When Ru on the Si site at the (103)[010] symmetric tilt grain boundary in C11b MoSi₂ (one segregated atom for every 0.99 nm² of boundary) is calculated with PBEsol (remark: not checked against measurements; the solute relaxes over 1 Å off that site), the solute segregation energy to the energetically preferred site from a substitutional site in bulk MoSi₂ (negative if bound) is -2.06 eV.
We ran r²SCAN on Cl substituted for Si at the coincidence interface of tetragonal MoSi₂(110) and the TiN(001) surface (substitutional solute on the Si sublattice at 0.7 Å from the interfacial plane, 1.06 nm² per solute, 6:12 supercell matching, rotation 1.7°, in-plane strain in TiN of 2.7% and -3.8%) (remark: not checked against measurements; an idealized interface, with no sites tried inside the TiN; the solute relaxes over 1 Å off that site) and found that its segregation energy relative to a substitutional site in bulk MoSi₂ (negative = favorable segregation) is -2.64 eV.